compound	symmetry	method	net spin moment [μ_B/atom]
palladium rhodium iridium oxide (PdRhIrO₆)	P-31c	DFT-r2SCAN	0.22
cesium lead neptunium telluride (CsPbNpTe₃)	P2₁/m	r2SCAN+rVV10	0.67
potassium cerium plutonium selenide (K₃Ce₃PuSe₈)	R-3m	r2SCAN+rVV10	0.47
magnesium hafnium vanadium oxide (MgHfV₂O₆)	P1	r2SCAN+U	0.00
thallium strontium manganese fluoride (Tl₂SrMnF₆)	Pmmn	r2SCAN+U	0.50
silver magnesium fluoride (AgMgF₆)	P-31c	DFT-r2SCAN	0.00
Cs2PuTa3O12	R-3m	DFT-r2SCAN	0.00
MoCuSbO₆	P4₂nm	r2SCAN+U	0.00
Na3CoO3	P-1	r2SCAN+U	0.00
Ag3UI2F6	C2/m	r2SCAN+U	0.08
yttrium manganese ruthenium phosphide (YMnRuP₂)	I-4m2	DFT-r2SCAN	0.00
Sr6BiFe(BO3)6	R-3	r2SCAN+U	0.16
C₂₄H₂₀CuN₁₄O₆	P-1	r2SCAN+rVV10	0.02
FeNi2Rh	I4/mmm	DFT-r2SCAN	1.38
plutonium fluoride (Pu₂F₅)	Ibam	r2SCAN+U	0.00
TaBaTeO₆	P-31c	DFT-r2SCAN	0.00
ordered MnGa₀.₂₅Al₀.₇₅	Pmmm	DFT-r2SCAN	0.00
vanadium aluminum phosphide (V₆AlP)	Pm-3	DFT-r2SCAN	0.16
iron cobalt zinc carbide (FeCo₂ZnC)	C2/m	DFT-r2SCAN	0.00
cobalt rhodium chloride (Co₂RhCl₈)	C2/m	r2SCAN+U+rVV10	0.00
Y4FeSb	C2/c	DFT-r2SCAN	0.00
NiPt12Ga3	P4/mmm	DFT-r2SCAN	0.00
Rb3NaTi2Cl9	Cm	r2SCAN+U+rVV10	0.20
SrPuO₈Se₂	P-1	r2SCAN+U	0.17
cerium plutonium oxide (Ce₃PuO₈)	Cmmm	DFT-r2SCAN	0.33
FeAlAm3S7	P63	DFT-r2SCAN	1.17
cesium cadmium manganese chloride (CsCdMnCl₆)	C2	r2SCAN+U+rVV10	0.44
WMn4Al	F-43m	DFT-r2SCAN	0.00
Rh2CrAl	P4/mmm	DFT-r2SCAN	0.00
Cs₃CaAs₂O₈	C2/m	DFT-r2SCAN	0.07
NiPd₄Cu₃ intermetallic	P4/mmm	DFT-r2SCAN	0.00
Na2CaIrCl8	P2/m	r2SCAN+rVV10	0.00